DFT results

Within DFT (r2SCAN), diffusion of the interstitial O along the Σ3 (111)[1-10] symmetric tilt grain boundary in CsCl-type RhAl (remark: not checked against measurements) is found to have a defect segregation energy with respect to bulk RhAl (negative = bound) of -1.27 eV.